Simulation summary

Compound, Space group, Case, Theory, Remark, Result
wurtzite AlN, P63mc, "vacancy of N next to interstitial H, charge -1, spin 1/2, about C1 symmetry, nucleus: Al with 1 H at 1.65 Å and 3 N at 1.94 to 1.96 Å, 3.08 Å from the atom with the most spin, mean of 2 alike", DD-PBE0 on HSE06 geometries, the isotropic part lacks core polarization, isotropic component of the aluminum-27 hyperfine interaction 97.1 MHz; ²⁷Al anisotropic hyperfine constant b (A∥ = a + 2b) 9.60 MHz
CH3CH2CH3(a) → CH3CH2CH2(a) + H(a) on the Rh(211) facet, -, -, harmonic transition-state theory on RPBE//rev-vdW-DF2, "the reactant is unbound in this method, so this means little", log10 of the rate constant of the forward reaction in s⁻¹ at 200 °C 7.8; log10 of the rate constant of the forward reaction in s⁻¹ at 300 °C 8.7; log10 of the rate constant of the forward reaction in s⁻¹ at 400 °C 9.3
rutile tin dioxide, #136, "Mg incorporated on the Sn sublattice, charge -1, spin 1/2, about Cs symmetry, nucleus: Sn with 6 O at 2.06 to 2.07 Å, 4.82 Å from the atom with the most spin, mean of 2 alike", hybrid DFT (HSE06), the isotropic part lacks core polarization, isotropic component of the tin-119 hyperfine tensor 13.1 MHz; anisotropic ¹¹⁹Sn hyperfine coupling constant b (A∥ = a + 2b) -0.69 MHz
"InGaZnO4 (amorphous, low density, 5.53 g/cm³)", -, "Zn atom (bonded to 4 O; 3.67 Å from the defect) at an O vacancy holding one H (charge -1; as H on metal; the missing O was bonded to 3 In and 1 Zn; nearest metals In at 1.7 Å, Zn at 2.0 Å, In at 2.5 Å, In at 2.7 Å and In at 2.8 Å)", DFT (r2SCAN), "not checked against measurements; a learned potential made the glass; it may ionize in a larger cell; metals trap two of the electrons, and in HSE06 such forms are almost never as stable as charge +1; without the cell's charged background, about 0.2 eV higher per unit of positive charge; with the core hole its sign may differ", "initial-state zinc 1s core-electron binding energy minus its mean value in the film without defects -0.38 eV; initial-state contribution to the Zn 1s binding energy shift, referenced to the same atom with no defect present -0.32 eV"
Pd-substituted Al3Sc(111) (one Al replaced in the terminating Al/Sc plane), -, -, rev-vdW-DF2, this method missed its lab check on pure metals, substitution energy of Pd for Al relative to bulk Pd and bulk Al -0.54 eV; segregation energy relative to the equivalent site 4.9 Å below the surface (negative if this site is favored) 0.35 eV
the gas-phase reaction Al(C2H5)2Cp → Al(C2H5)(CH2)Cp + CH3, -, -, PBE0-D3(BJ), not checked against measurements, "ΔH_r(T = 298 K) 339.7 kJ/mol; ΔS_reaction (T = 298 K, P = 1 bar) 170 J/(mol K)"
isolated Cu adatom on Co(0001) whose top layer contains Zn at a fraction of 1/4, -, -, RPBE, the same calculation in r2SCAN+rVV10 missed its lab check on metal adatoms; the added element's arrangement is assumed, adsorption energy relative to the free atom (negative = bound) -2.556 eV
O_i in a-In-Ga-O (In:Ga = 1:2), -, "site that forms a peroxide in charge state 0, with O–Ga bond lengths of 1.91 and 1.94 Å for one O and 1.99 and 2.03 Å for the other, E_F at the CBM, referenced to ½O2", DFT (r2SCAN), "a learned potential made the glass; not checked against measurements, and a related check on crystals missed; a single hole may be bound too weakly; one site in one model", charged-state formation energy (q = -1) 0.26 eV
H-terminated Si(110) (one H per surface Si atom), -, "etch step (*Si)(*SiH)2SiH + H2O(g) + H2O(g) → (*Si)(*SiH)2Si(OH) + H2(g) + H2O(g) (H2O replacing H, with a second H2O as the proton's relay), 1.25 nm² supercell", r2SCAN+rVV10, this method missed its lab check on barriers, energy barrier from the adsorbed reactants to the transition state 1.31 eV; E(TS) − E(separated reactants) 0.78 eV; backward barrier from the surface-bound products 1.71 eV
ferroelectric orthorhombic zirconia, -, interstitial Mn atom, hybrid DFT (HSE06), a lower state may be missing; this method missed its lab check on levels, "ZPL of the conduction-band-to-defect transition (initial charge state +3) 2.97 eV; reorganisation energy λ for electron capture by a centre of charge +3 1.54 eV; mean phonon energy ħω for electron capture at q = +3 75 meV; Huang–Rhys factor S (lower bound, electron capture, q = +3) 20.4; classical barrier for nonradiative electron capture in the +3 charge state 0.33 eV; luminescence band maximum for radiative capture of an electron by the defect with charge +3 1.43 eV"
neutral K atom interacting with a neutral Te atom in vacuum, -, "lowest-energy electronic solution found, head-on encounter, energy as E_CM", scalar-relativistic LDA, not checked against measurements, distance of closest approach r_0 at E = 1000 eV 0.601 Å; distance of closest approach r_0 at E = 3000 eV 0.4083 Å
non-defect O atom near the interface of a-InGaZnO4 with an a-Al2O3 overlayer, -, "0.2 Å into the amorphous InGaZnO4 from interface 1, total charge +1, reaction: O-H → H on another O, sought towards the channel's middle", DFT (r2SCAN), one path at one site in one model; only H's modes are counted; not checked against measurements, "change in forward barrier height due to zero-point energy, for hydrogen -0.143 eV; zero-point correction to the forward migration or reaction barrier for ²H -0.101 eV; ΔZPE‡_rev (H) -0.144 eV; ZPE(transition state) − ZPE(final state) for deuterium -0.102 eV; zero-point energy of the products minus that of the reactants, with hydrogen 0.001 eV; ZPE(final state) − ZPE(initial state), D isotope 0.001 eV"